Calculated properties

Task: estimate the rev-vdW-DF2 result for H2O2* dissociating to OOH* + H* on Rh(111) at 2.5 Me-amd/nm² (1.57 nm² cell, Me-amd: N,N'-dimethylacetamidinate) (remark: this method missed its lab check on clean surfaces' barriers; a reactant or product has no intact minimum; the clean surface's value is doubtful; the clean surface's cell may differ in width).
Answer: change in apparent activation energy relative to the clean surface, both measured from the gas phase -0.16 eV

Q: What does r2SCAN+rVV10 give for the etch step (*N)SiF3 + H(g) → *NH + SiF3(g) (H• breaking the last Si-N back bond, from the N side; once the site has reacted with 2 HF) on β-Si3N4(0001) (F: 6.0 nm⁻², NH: 6.0 nm⁻²) (1.50 nm² cell)?
A: The outward dipole difference per cell, μ_final − μ_initial, between the surfaces after and before the step, with any gaseous product desorbed is 0.26 e Å.

Q: What does transition-state theory with Eckart tunneling on ωB97M-V//ωB97X-D3(BJ) give for the gas-phase abstraction Al(CH3)3 + NH2 → Al(CH2)(CH3)2 + NH3 (remark: overstated, as the saddle lies below the reactants)?
A: The decadic logarithm of the fraction of reactive collisions in the infinite-pressure limit at 100 °C is -0.8, the decadic logarithm of the fraction of reactive collisions in the infinite-pressure limit at 200 °C is -1.5, the decadic logarithm of the fraction of reactive collisions in the infinite-pressure limit at 300 °C is -1.9 and the decadic logarithm of the fraction of reactive collisions in the infinite-pressure limit at 400 °C is -2.1.

Task: estimate the ωB97X-D3(BJ) result for gaseous Ti(CH3)3Br.
Answer: electric dipole magnitude 2.21 D

Q: What does RPBE give for Ag at the coincidence interface of Ru(0001) with N-terminated WC-type TaN(0001) (one solute atom per 1.01 nm², matched at 16:13 surface cells, rotated by 13.9°, TaN strained by 2.2% and 2.2%) (remark: the same calculation in r2SCAN missed its lab check; an idealized interface, with no sites tried inside the TaN; the fracture surfaces are metastable)?
A: The Rice-Wang strengthening energy per solute atom (positive = strengthening, negative = embrittling), solute remaining on the TaN surface is -0.93 eV.

Task: estimate the HSE06 result for Ge on Ga's site next to interstitial O in beta-Ga2O3 (C2/m) (charge 0, spin 1/2, on the Ga site with 4 O at a mean 1.84 Å, about C1 symmetry, nucleus: O with 1 Ge at 1.80 Å and 2 Ga at 1.92 to 1.94 Å, 2.47 Å from the atom with the most spin) (remark: this charge is never the stable one).
Answer: Np↑ − Np↓ in the atom's PAW sphere 0.023 electrons

Task: estimate the binary-encounter-Bethe (BEB) theory on G0W0 levels//ωB97X-D3(BJ) result for gaseous Sr(allyl)2 (name: bis(allyl)strontium) (remark: not checked against measurements).
Answer: electron collisional ionisation rate coefficient in a Maxwellian plasma with kT_e = 2 eV 1.9e-15 m³/s, electron collisional ionisation rate coefficient in a Maxwellian plasma with kT_e = 3 eV 9.6e-15 m³/s, electron collisional ionisation rate coefficient in a Maxwellian plasma with kT_e = 5 eV 4.4e-14 m³/s and electron collisional ionisation rate coefficient in a Maxwellian plasma with kT_e = 10 eV 1.8e-13 m³/s

Q: What does r2SCAN-D4/SMD//B3LYP-D4 with no outer waters and a literature proton hydration energy give for the aqueous half-reaction [WOF3(OH)(H2O)] + e⁻ ⇌ [WOF3(OH)(H2O)]⁻ (remark: the same calculation in ωB97M-V/SMD missed its lab check; the method's mean absolute error on like measurements is 0.26 V)?
A: The standard reduction potential vs. SHE is -0.65 V.

Task: estimate the r2SCAN+rVV10 result for a shorted capacitor of polar (Pca21) Hf0.5Zr0.5O2 (001) between Ti-ended TiN(111) electrodes (8 cation planes thick, ordered alloy, rock-salt TiN strained to fit the film, single domain, polarization counted from cubic fluorite, with Sn in place of all the outermost cations at its top interface, polarized away from the top interface, planes counted from the interface that the polarization points away from) (remark: not checked against measurements; an interface reacted; the film became distorted at an interface).
Answer: layer-projected DOS at the Fermi energy, cation layer 7 0.026 per eV per cation and layer-projected DOS at the Fermi energy, cation layer 8 0.27 per eV per cation

Q: What does r2SCAN give for O-deficient site (V_O) with 2 F added, close to the a-La2O3/a-SiO2 interface (1.8 Å into the amorphous La2O3 from interface 1) (remark: one site in one model; a lower electronic state wasn't relaxed; includes a wider rearrangement of the stack; not checked against measurements)?
A: The total binding energy with respect to 2 isolated F atoms (positive = stable), with the charge state held at 0 is 14.70 eV and the binding energy of 2 F relative to free atoms (positive = bound), with the Fermi level at the conduction band minimum of amorphous La2O3 is 14.70 eV.

Task: estimate the rev-vdW-DF2 result for subsurface H_i beneath Si/Ti-terminated Ti5Si3(0001) (2.1 H atoms/nm², most stable site 2.15 to 4.3 Å deep).
Answer: H z-coordinate relative to the top atoms of the clean slab (positive towards vacuum) -3.88 Å, shortest H–Ti distance 2.24 Å and Bader effective charge of H -0.66 e

Task: estimate the RPBE//rev-vdW-DF2 result for the elementary step CH3OH* + F* ⟶ CH3O* + HF* on F-precovered Ir(211) at 12.8 F per nm² (1.09 nm² cell) (remark: the layer rearranges into a higher form than its reference, and a lower one may exist; the top lies below the separated reactants or products).
Answer: reaction barrier referenced to the separately adsorbed reactants 1.09 eV

Q: What does LDA give for a bilayer of boron phosphide on WSSe (S-W-Se from the bottom) midway between AbA Ba and AbA Cb stacking (sites lettered from the bottom, anions in capitals, strained to a common lattice) (remark: not checked against measurements)?
A: The stacking energy relative to AbA Ba is -3.91 meV per unit cell, the interlayer spacing d (between the facing atomic planes) is 3.451 Å and the change in electrostatic potential from the bottom vacuum to the top vacuum is 790.9 mV.

Task: estimate the rev-vdW-DF2 result for the band of the Si-O stretch of OH bonded to Si (the lower in wavenumber of 2 such; one mode per cell) at the reacting site after the step O-H* + O-MoOCl3* → (O)2MoOCl2* + HCl (earlier: MoOCl4 binds at O-H and loses Cl as HCl) on amorphous SiO2 with 4.1 OH per nm² (1.5 nm² cell) (remark: not checked against measurements; one small patch, and a learned potential made the glass; the product may have lower forms).
Answer: infrared intensity per cell for polarization perpendicular to the surface 2.1 km/mol

Q: What does r2SCAN give for an In atom (bonded to 6 O at 2.07 to 2.28 Å) in amorphous mixed oxide of indium, gallium and zinc in the atomic proportions 2:1:2 (defect-free, quenched sample 7) (remark: such values missed their lab check, which had only other elements; a learned potential made the glass)?
A: The C_Q(¹¹⁵In) is -171 MHz and the EFG asymmetry parameter η is 0.16.

Task: estimate the HSE06-D3(BJ)//r2SCAN+rVV10 result for the etch step (*C)2(*CH)CH + HF(g) → (*C)2(*CH)CF + H2(g) (HF replacing H) on diamond(100)-(2×1) with each dimer atom capped by one H (1.01 nm² cell) (remark: its k-points omit Γ, so the gap may be too wide).
Answer: calculated initial thin-slab band gap including surface states 4.62 eV, E_HOMO (slab, before reaction, vs. vacuum) -5.11 eV, lowest unoccupied orbital energy of the initial slab on the absolute vacuum scale -0.49 eV, calculated thin-slab bandgap (transition state, surface states included) 2.90 eV, calculated thin-slab band gap including surface states after the reaction step and removal of any gaseous product 4.62 eV and position of the slab's highest occupied electronic level after the step and loss of any gaseous product (vacuum level set to zero) -5.44 eV

Q: What does optB86b-vdW give for a parallel bilayer of CdI2-type ZnBr2 in AbC BcA stacking (sites lettered from the bottom, anions in capitals) (remark: not checked against measurements; sensitive to the choice of valence shells)?
A: The total energy relative to the AbC AbC-stacked bilayer is 2.46 meV per unit cell and the interlayer spacing d (between the facing atomic planes) is 3.265 Å.

Task: estimate the PBEsol result for randomly placed Pt atoms on Cu sites in Cu (Fm-3m) (12.0 per 100 lattice sites).
Answer: electronic density of states at the Fermi energy, N(EF) 0.31 states/(eV atom)

Task: estimate the r2SCAN on r2SCAN+rVV10 geometries result for an I atom (bonded to Zn of the surface; accepting an H bond from O; one of 2 alike) of reacted SiH2I2 (split into SiH2 (on O) and 2 × I (on Zn)) on hydroxylated wurtzite ZnO(0001), with 5.6 bridging OH per nm² (coverage 0.92 per nm²) (remark: the slab has an unscreened polarization field; other products may be lower).
Answer: ground-state q_Bader(I) -0.57 e, net Bader charge of the core-ionized iodine atom, core-hole charge included 0.10 e and screening electrons gained by the adsorbate with the core hole (Bader count, which overstates charge transfer) 0.29

Task: estimate the B3LYP-D4/C-PCM with no outer waters result for [Sn(CH2N5)(CH3N5)(OH)]⁰(aq) (distorted trigonal pyramidal, singlet, ligand bound by 2 ring N, protonated at ring N; ligand, in any protonation state: 5-aminotetrazolate).
Answer: shortest bond length from Sn to the ligand's ring N 2.252 Å, longest bond length from Sn to the ligand's ring N 2.340 Å and tin–hydroxide bond length 2.103 Å

Q: What does HSE06 give for a Ge atom (bonded to 1 N at 1.92 Å and 3 Ge at 2.46 to 2.60 Å; bonded to the added N; 1.9 Å into the Ge from the interface) at a Ge dangling bond (backed by three Ge) with N in place of the Ge (charge 0; 1.2 Å into the Ge from the interface) in a stack of Al2O3/Ge(001) (remark: one small model of the interface)?
A: The q_IAO(Ge) in the ground state is 0.36 e.

Task: estimate the LDA result for Sc:Hf0.5Zr0.5O2 in the antipolar Pbca phase, 12.5 cation% Sc, with compensating V_O on 3.12% of O sites (clamped to the polar phase's (111) plane at -2% biaxial strain, in its own lowest orientation, one quasi-random Hf14Zr14Sc4O62 cell) (remark: not checked against measurements; the polar phase is strongly distorted).
Answer: energy relative to the polar orthorhombic Pca2_1 film 5.3 meV per formula unit

Q: What does PBEsol on rescaled r2SCAN geometries give for one nitrogen atom introduced into the amorphous Ta4N structure (in one cell, at the highest saddle of the easiest endless path, with nearby atoms Ta 1.98, Ta 1.99, Ta 2.04, Ta 2.08 Å away, without zero-point energy) (remark: not checked against measurements; exchange with the host's own atoms wasn't searched, and may be easier; for H in metallic glasses such barriers are mostly above the measured ones; a learned potential made the glass)?
A: The activation energy of permeability (per atom, from N2 gas) is -0.37 eV and the diffusion activation energy is 2.52 eV.

Task: estimate the r2SCAN result for an O atom (bonded to 3 Ga; 3.41 Å from the defect) at interstitial H (charge -1; as a hydroxyl; nearest metals Ga at 2.4 Å, Ga at 2.4 Å, Ga at 2.7 Å, Zn at 2.8 Å and Ga at 3.1 Å) in amorphous GaZnO_x (Ga/Zn = 2/1) (remark: not checked against measurements; a learned potential made the glass; metals trap two of the electrons; includes a lasting rearrangement of the glass; without the cell's charged background, about 0.2 eV higher per unit of positive charge; with the core hole its sign may differ).
Answer: initial-state O 1s core-level shift (CLS) from the mean O binding energy in the defect-free film 0.04 eV and initial-state chemical shift of the O 1s XPS binding energy from the same atom's defect-free value -0.28 eV

Q: What does r2SCAN+rVV10 give for the reaction I(g) → I(surface) on bare Al(100) following iodine adsorption, 3.1 × 10¹⁴ cm⁻² I added (1.27 nm² cell) (remark: this method missed its lab check; a rebuilt layer, which a real surface needn't reach)?
A: The mean reaction energy between zero coverage and this coverage is -2.62 eV.

Q: What does RPBE//r2SCAN+rVV10 give for the etch step (*Ge)(*GeH)2GeCl + HF(g) → (*Ge)(*GeH)GeClF + *GeH2 (HF breaking the Ge-Ge chain bond) on slab of Ge(110) whose top-layer atoms are each capped with one H (1.36 nm² cell) (remark: not checked against measurements)?
A: The reactant adsorption energy (negative if bound) is -0.14 eV, the energy of reaction (infinitely separated reactants to product) is 1.43 eV and the ΔEr for the best of the sites examined (separated reactants to product) is 1.35 eV.

Q: What does r2SCAN+rVV10 give for the etch step *YF3 + HF(g) → *YF3-F + H (on 1 O), where F is shared with Y (HF splitting its H-F bond) on fluorinated bixbyite-phase Y2O3(111), surface F density 9.3 nm⁻² (1.94 nm² cell) (remark: the surface has many forms, and lower ones may exist)?
A: The Y–F distance of the newly created bond at the product geometry is 2.50 Å.

Q: What does r2SCAN-D4//ωB97X-D3(BJ) give for the gas-phase dissociative electron attachment e⁻ + GaH2(hmds) → GaH(hmds)⁻ + H (hmds: bis(trimethylsilyl)amido) (remark: not checked against measurements)?
A: The thermodynamic threshold energy at 0 K is 1.67 eV.

Q: What does r2SCAN+rVV10 give for the band of the skeletal bend at C bonded to two C and O (mixed with the Cu-O stretch of O bonded to C and Cu; the 3rd highest in wavenumber of 4 such; one mode per cell) at the reacting site after the step Cu(acac)2 → Cu(acac)* + acac* on bare Ru(0001) (1.0 nm² cell) (remark: not checked against measurements; the product may have lower forms)?
A: The infrared intensity per cell for polarization perpendicular to the surface is 0.6 km/mol.

Q: What does r2SCAN ΔSCF on r2SCAN+rVV10 geometries give for a surface Al atom (bonded to 3 N, and to C of the adsorbate; 1.8 Å below the adsorbate-free surface's top heavy atom) beside reacted GaMe3 (split into C2H6Ga (on Al and F) and CH3 (on Al)) on (0001)-oriented AlN with three-quarters of a monolayer of fluorine atoms, referenced to the topmost aluminum layer (coverage 1.00 per nm²) (remark: its lab check passed, but had no case like this; the slab has an unscreened polarization field; other products may be lower)?
A: The final-state contribution to the Al 2p3/2 core-level shift relative to the substrate peak is 0.09 eV.

Task: estimate the TASK on r2SCAN geometries result for β-Ga2O3 (space group C2/m) doped with 3.2×10²¹ cm⁻³ Mn (8.33% substitution on the Ga sublattice) (periodic array of neutral dopants, site beside 6 O, at the undoped r2SCAN lattice, site symmetry m, no spin-orbit coupling) (remark: not checked against measurements; another form is close in energy, and other methods may prefer it).
Answer: calculated mean energy of the lowest majority-spin Mn d level in the gap above the valence band edge 1.68 eV, calculated bottom of the lowest majority-spin Mn d level in the gap (above the valence band edge) 1.50 eV, calculated top of the lowest majority-spin Mn d level in the gap above the valence band edge 1.86 eV, filling of the lowest majority-spin Mn d level in the gap 100 % and share on Mn of the lowest majority-spin Mn d level in the gap 56 %

Task: estimate the r2SCAN result for a normal Si-Si bond with 2 extra H atoms near the interface of SiO2 on the (001) face of Si0.5Ge0.5 strained to Si (1.6 Å into the Si0.5Ge0.5 from interface 1) (remark: one site in one model; its depth differs with its charge; this method missed its lab check).
Answer: silicon-hydrogen bond length, charge state 0 1.488 Å, harmonic Si-H bond-stretching frequency, q = 0 2165 cm⁻¹, anharmonic ν(Si-H), q = 0 2088 cm⁻¹, harmonic Si-D stretch wavenumber at charge state 0 1558 cm⁻¹ and anharmonic Si-D stretching frequency, charge state 0 1518 cm⁻¹